Computed values

NaV2O5 (#11) was studied in DFT-PBEsol, where its max. atomic moment equals 0.33 μ_B, its magnetic polarization J equals 0.00 T and its FM stabilisation energy against the most favourable competing order equals -3 meV per magnetic atom. Within r²SCAN+rVV10, BaPr2Lu2O7 (#36) (remark: 4f moments left out) is found to have a magnetization M of 0.00 μB per atom. Ta6BCN (P312) was studied in DFT (r2SCAN), where its calculated density equals 14.91 g/cm^3, its energy above the convex hull of competing phases equals 27 meV per atom, its cohesive energy per atom equals 8.13 eV atom⁻¹ and its N(EF) equals 0.22 per eV per atom. Ni3Pt3GeSi2 (#189) was studied in DFT (r2SCAN), where its magnetization M equals 0.00 μB per atom. Within DFT (r2SCAN), BaScTi5O3N5 (#139) is found to have a calculated density of 5.23 g/cm^3, a cohesive energy per atom of 6.58 eV atom⁻¹ and a N(EF) of 0.302 per eV per atom. Within DFT (r2SCAN), Ni4Co4Ga3O16 (#115) is found to have a ΔEf of -1.44 eV atom⁻¹. Tl2ThF6 (P-62m) was studied in r²SCAN+rVV10, where its calculated density equals 8.15 g/cm^3, its energy above the convex hull of competing phases equals 3 meV per atom and its cohesive energy per atom equals 5.16 eV atom⁻¹. Within DFT (r2SCAN), Pt3Au (#166) (remark: the magnetic order is undecided) is found to have a max. atomic moment of 0.22 μ_B, a magnetic polarization J of 0.06 T, an unsigned degree of spin polarisation at EF of 10 % and a FM stabilisation energy against the most favourable competing order of 0.0 meV per magnetic atom. Within r²SCAN, with faces that a learned potential relaxed and DFT didn't, BaIr2O6 (#162) is found to have a formation energy of a 5 nm nanoparticle from MLIP-relaxed slabs (no DFT relaxation) of -1.294 eV atom⁻¹. Within r²SCAN+rVV10, Pt8Cu3Ag5 (#166) is found to have a calculated density of 15.95 g/cm^3, an energy above the convex hull of competing phases of 1 meV per atom, a cohesive energy per atom of 4.94 eV atom⁻¹ and a N(EF) of 0.38 per eV per atom. Within hybrid DFT (HSE06), TmNbO4 (C2/c) (remark: 4f levels left out) is found to have a theoretical Eg of 5.21 eV. Within DFT (r2SCAN), ordered CaHf0.5Ti0.5O3 (#11) is found to have a magnetization M of 0.00 μB per atom. Within r²SCAN+rVV10, Rb2GeCl4 (#62) (no spin) is found to have an average volume per atom of 30.1 A^3/atom. Within DFT-PBEsol, Ir2Zn2B (#127) is found to have a shear modulus of 74 GPa and a Young modulus of 200 GPa. KS9 (#5) was studied in DFT-PBEsol, where its bulk elastic modulus equals 5 GPa. NaTl7U2O10 (#1) was studied in DFT (r2SCAN), where its calculated density equals 8.93 g/cm^3 and its cohesive energy per atom equals 4.64 eV atom⁻¹.